Computed values

* Ni2PdCo3(110) (space group P4/mmm), film 3.5 angstroms in thickness: r²SCAN mean density of states in a window of roughly ±0.2 eV centred on EF 0.998 states/eV per atom, degree of spin polarisation around EF -72.98 %, highest spin moment of any atom 2.179 μB
* Al2AsSb (space group R-3m), (010) surface, 9.5 Å film: optB88-vdW (remark: doubtful) mean density of states in a window of roughly ±0.2 eV centred on EF 0.382 states/eV per atom
* EuNiGe3 (space group I4mm), (100) surface, 4.3 Å film: PBEsol (remark: doubtful) mean density of states in a window of roughly ±0.2 eV centred on EF 1.276 states/eV per atom
* ruthenium dioxide (RuO2) (space group C2/m), (001) facet, film 10.8 angstroms in thickness: vdW-DF-C09 mean density of states in a window of roughly ±0.2 eV centred on EF 0.624 states/eV per atom
* EuPd3, (111) film, about 7 Å thick, with La for the outermost Eu: r²SCAN mean density of states in a window of roughly ±0.2 eV centred on EF 0.601 states/eV per atom, degree of spin polarisation around EF 34.75 %, highest spin moment of any atom 6.528 μB
* AlNbCN (space group P3m1), (11-20) surface, 9.7 Å film: TASK mean density of states in a window of roughly ±0.2 eV centred on EF 0.210 states/eV per atom
* SrScHfPt2 (space group I-4m2): r²SCAN mean density of states in a window of roughly ±0.2 eV centred on EF 0.845 states/eV per atom
* Fe2CoPtB2 (space group Fmm2), (110) surface, 5.5 Å film: HISS (remark: doubtful: the run may have ended in a false, metastable or unconverged electronic or spin state) mean density of states in a window of roughly ±0.2 eV centred on EF 0.189 states/eV per atom, degree of spin polarisation around EF 38.98 %, highest spin moment of any atom 3.254 μB